{"formula": "amorphous Ga-Zn oxide (Ga:Zn = 1:2)", "case": "O atom (bonded to 2 Ga and 2 Zn; to 2 Ga and 1 Zn without the defect; 3.15 Å from the defect) at an O vacancy (charge 0; the missing O was bonded to 2 Ga and 1 Zn; nearest metals Ga at 1.6 Å, Ga at 1.6 Å, Zn at 2.9 Å, Zn at 3.4 Å and Zn at 3.4 Å)", "xc": "r2SCAN meta-GGA", "remark": "not checked against measurements; a learned potential made the glass; includes a lasting rearrangement of the glass; with the core hole its sign may differ", "initial-state O 1s core-level binding energy shift relative to the O average in the defect-free film [eV]": 0.26, "initial-state chemical shift of the O 1s XPS binding energy from the same atom's defect-free value [eV]": 0.16}
{"formula": "non-crystalline In–Ga–Zn oxide with [In]:[Ga]:[Zn] = 2:1:1", "case": "O atom (bonded to 2 In, 1 Ga and 1 Zn; 3.22 Å from the defect) at interstitial H (charge -1; as H on metal; nearest metals Zn at 1.7 Å, In at 2.0 Å, Ga at 2.7 Å, In at 3.2 Å and In at 3.3 Å)", "xc": "r2SCAN meta-GGA", "remark": "not checked against measurements; a learned potential made the glass; usually not the lowest form at this charge; without the cell's charged background, about 0.2 eV higher per unit of positive charge; with the core hole its sign may differ", "initial-state O 1s core-level binding energy shift relative to the O average in the defect-free film [eV]": 0.37, "initial-state chemical shift of the O 1s XPS binding energy from the same atom's defect-free value [eV]": -0.01}